Computed values

| crystal | space group | system | method | remark | reduction in lattice thermal conductivity at 300 K [%] | thermal resistivity increment ΔW (300 K) [m K/kW] |
|---|---|---|---|---|---|---|
| 4H-SiC | P63mc | Ba on C's site, 4H polytype, hexagonal (h) C site, charge +2, 2 unpaired electrons, no free-carrier scattering, 1e20 defects/cm³, averaged over directions | PBEsol (partly with r2SCAN force constants) + T-matrix and Boltzmann transport | the same calculation in r2SCAN missed its lab check on dopants that give free carriers; the defect's scattering is probably a little low; leaves out scattering by the defect's spin or reorientation; from a small supercell, whose images affect the defect strongly; sensitive to a small gap between the defect's levels | 74 | 6.6 |
| rutile tin dioxide | P42/mnm | Ni_i center, q = +2, S = 2/2, n_def = 1×10²⁰ cm⁻³, without phonon–carrier scattering, orientational average | PBEsol (partly with r2SCAN force constants) + T-matrix and Boltzmann transport | the same calculation in r2SCAN missed its lab check on dopants that give free carriers; the defect's scattering is probably a little low; leaves out scattering by the defect's spin or reorientation | 28 | 10 |
| indium arsenide (InAs) | - | Zn_i center, defects of charge +2 at 1 × 10²⁰ cm⁻³, no scattering by free electrons or holes | r2SCAN + T-matrix and Boltzmann transport | this method missed its lab check on dopants that give free carriers; the defect's scattering is probably a little low; the host's gap nearly or wholly closes in this functional | 39 | 26 |
| indium phosphide (InP) | - | N_i center, 1 × 10²⁰ cm⁻³ neutral defects, each with 1 unpaired spin | r2SCAN + T-matrix and Boltzmann transport | this method missed its lab check; leaves out scattering by the defect's spin or reorientation; rough, as an atom is too loosely held to be harmonic | 62 | 26 |
| beta-Ga2O3 | C2/m | Rh on Ga's site, octahedral Ga site, neutral, 1e20 defects/cm³, averaged over directions | PBEsol (partly with r2SCAN force constants) + T-matrix and Boltzmann transport | the same calculation in r2SCAN missed its lab check; probably a little high, from the phonon mesh | 3.7 | 2.3 |
| bixbyite indium oxide | - | Y_In center, indium site of C2 point symmetry, charge q = +2, scattering from mobile carriers omitted, [defect] = 1 × 10²⁶ m⁻³ | HSE06 (partly with r2SCAN force constants) + T-matrix and Boltzmann transport | the same calculation in r2SCAN missed its lab check on dopants that give free carriers; the defect's scattering is probably a little low | 13 | 12 |
| gallium nitride (GaN) | - | Cl_i center, q = +1, defect density 1×10²⁰ cm⁻³, without phonon-carrier scattering, orientational average | HSE06 (partly with r2SCAN force constants) + T-matrix and Boltzmann transport | the same calculation in r2SCAN missed its lab check on dopants that give free carriers; the defect's scattering is probably a little low; rough, as a distortion around the defect is nearly unstable | 75 | 12 |